We ran rev-vdW-DF2 on scission of a ring bond in cyclo[CCCH(O)CHCH]*, yielding CHCHCCCHO*, on Mo(321) (remark: not checked against measurements) and found that its reaction energy with each species adsorbed separately is -0.41 eV.
We ran r²SCAN+rVV10//rev-vdW-DF2 on CFO* dissociation to CO* + F* at the (0001) surface of ruthenium (remark: not checked against measurements) and found that its reaction energy with each species adsorbed separately is -1.15 eV.